At the r2SCAN level, the (110) surface of CaBrCl [P2/m] (14.2 Å film) shows a nearest-neighbor distance averaged over all atoms of 2.754 Å, a distance between the top and bottom atomic planes of the slab of 12.90 Å and a shortest interatomic contact of 2.649 Å.
At the PBE level, the (11-20) surface of layered hexagonal AlN [P63/mmc] (5.0 Å film) shows a nearest-neighbor distance averaged over all atoms of 1.884 Å, a distance between the top and bottom atomic planes of the slab of 3.382 Å and a shortest interatomic contact of 1.876 Å.
At the r2SCAN level, the (100) facet of alpha-PbO2-type germanium(IV) oxide (slab thickness = 8.6 Å) shows a nearest-neighbor distance averaged over all atoms of 1.831 Å, a distance between the top and bottom atomic planes of the slab of 8.486 Å and a shortest interatomic contact of 1.765 Å.
According to rev-vdW-DF2, a two-dimensional crystal of orthorhombic Sn2MgO3 [Cmme] (2 monolayers) has a nearest-neighbor distance averaged over all atoms of 2.112 Å, a separation of the outermost nuclei along the surface normal of 7.185 Å and an average interlayer spacing of 4.939 Å.
According to PBE, the (001) facet of orthorhombic ZrTi2N3 [Immm] (slab thickness = 9.3 Å) has a nearest-neighbor distance averaged over all atoms of 2.105 Å, a distance between the top and bottom atomic planes of the slab of 7.732 Å and a shortest interatomic contact of 2.035 Å.
According to PBEsol, the (11-20) facet of trigonal silver gallate [P3m1] (slab thickness = 9.4 Å) has a nearest-neighbor distance averaged over all atoms of 1.937 Å, a distance between the top and bottom atomic planes of the slab of 8.829 Å and a shortest interatomic contact of 1.775 Å.
According to PBEsol, the (10-11) facet of rhombohedral diiron trioxide [R-3c] (slab thickness = 7.8 Å) has a nearest-neighbor distance averaged over all atoms of 1.829 Å, a distance between the top and bottom atomic planes of the slab of 7.436 Å and a shortest interatomic contact of 1.762 Å.
At the PBE level, the (100) facet of tetragonal potassium aluminium tetrafluoride [I-4m2] (slab thickness = 18.3 Å) shows a nearest-neighbor distance averaged over all atoms of 1.878 Å, a distance between the top and bottom atomic planes of the slab of 17.52 Å and a shortest interatomic contact of 1.680 Å.
According to PBE, the (11-20) facet of trigonal AuCuSn2 [P-3m1] (slab thickness = 8.6 Å) has a nearest-neighbor distance averaged over all atoms of 2.699 Å, a distance between the top and bottom atomic planes of the slab of 6.488 Å and a shortest interatomic contact of 2.668 Å.
According to PBEsol, the (001) facet of cubic elemental tantalum [Im-3m] (slab thickness = 9.8 Å) has a nearest-neighbor distance averaged over all atoms of 2.769 Å, a distance between the top and bottom atomic planes of the slab of 7.865 Å and a shortest interatomic contact of 2.738 Å.
At the PBEsol level, the (001) surface of tetragonal scheelite BiVO4 [I41/a] (11.6 Å film) shows a nearest-neighbor distance averaged over all atoms of 1.822 Å, a distance between the top and bottom atomic planes of the slab of 10.40 Å and a shortest interatomic contact of 1.667 Å.
At the r2SCAN level, the (010) facet of orthorhombic Ta2NbCN2 [Amm2] (slab thickness = 18.3 Å) shows a nearest-neighbor distance averaged over all atoms of 2.073 Å, a distance between the top and bottom atomic planes of the slab of 17.48 Å and a shortest interatomic contact of 1.961 Å.
At the PBE+D3(BJ) level, a two-dimensional crystal of rhombohedral SbGaSe2Te [R3m] (2 monolayers) shows a nearest-neighbor distance averaged over all atoms of 2.759 Å, a separation of the outermost nuclei along the surface normal of 16.08 Å and an average interlayer spacing of 9.461 Å.
At the PBE+D3(BJ) level, a sheet of Sb2Se2Te [R-3m] (2 layers) shows a nearest-neighbor distance averaged over all atoms of 2.875 Å, a separation of the outermost nuclei along the surface normal of 16.69 Å and an average interlayer spacing of 9.553 Å.
At the PBE+D3(BJ) level, a two-dimensional crystal of monoclinic NbWS2Se2 [Cm] (2 monolayers) shows a nearest-neighbor distance averaged over all atoms of 2.463 Å, a separation of the outermost nuclei along the surface normal of 9.384 Å and an average interlayer spacing of 6.091 Å.
At the PBEsol level, the (001) facet of orthorhombic CdBiS2Cl [Pnma] (slab thickness = 18.8 Å) shows a nearest-neighbor distance averaged over all atoms of 2.575 Å, a distance between the top and bottom atomic planes of the slab of 17.33 Å and a shortest interatomic contact of 2.466 Å.
According to PBE+D3(BJ), a two-dimensional crystal of rhombohedral dibismuth tritelluride [R-3m] (layer number N = 1) has a nearest-neighbor distance averaged over all atoms of 3.096 Å, a separation of the outermost nuclei along the surface normal of 7.574 Å and a lattice constant a of 4.356 Å.
According to PBEsol, the (11-20) facet of rhombohedral ordered K2Se0.5Te0.5 [R-3m] (slab thickness = 5.6 Å) has a nearest-neighbor distance averaged over all atoms of 3.213 Å, a distance between the top and bottom atomic planes of the slab of 2.991 Å and a shortest interatomic contact of 3.176 Å.
According to PBE, the (11-20) facet of rhombohedral IrCoSi4 [R-3m] (slab thickness = 7.8 Å) has a nearest-neighbor distance averaged over all atoms of 2.318 Å, a distance between the top and bottom atomic planes of the slab of 5.897 Å and a shortest interatomic contact of 2.248 Å.
According to PBE+D3(BJ), a sheet of WTe2 [Pmn21] (1 layer) has a nearest-neighbor distance averaged over all atoms of 2.743 Å, a separation of the outermost nuclei along the surface normal of 4.189 Å, a lattice constant a of 3.441 Å and a unit cell dimension b of 6.256 Å.
According to PBE, the (110) facet of fcc nickel (slab thickness = 3.7 Å) has a nearest-neighbor distance averaged over all atoms of 2.351 Å, a distance between the top and bottom atomic planes of the slab of 2.305 Å and a shortest interatomic contact of 2.305 Å.
According to PBEsol, the (10-10) surface of CV2 [P-3m1] (5.0 Å film) has a nearest-neighbor distance averaged over all atoms of 1.966 Å, a distance between the top and bottom atomic planes of the slab of 3.593 Å and a shortest interatomic contact of 1.940 Å.
According to LDA, the (11-20) facet of trigonal ZrMoCN [P3m1] (slab thickness = 9.0 Å) has a nearest-neighbor distance averaged over all atoms of 2.096 Å, a distance between the top and bottom atomic planes of the slab of 7.691 Å and a shortest interatomic contact of 1.979 Å.
At the PBEsol level, the (100) facet of orthorhombic FeTeS [Pmn21] (slab thickness = 5.4 Å) (remark: doubtful) shows a nearest-neighbor distance averaged over all atoms of 2.189 Å, a distance between the top and bottom atomic planes of the slab of 3.851 Å and a shortest interatomic contact of 2.045 Å.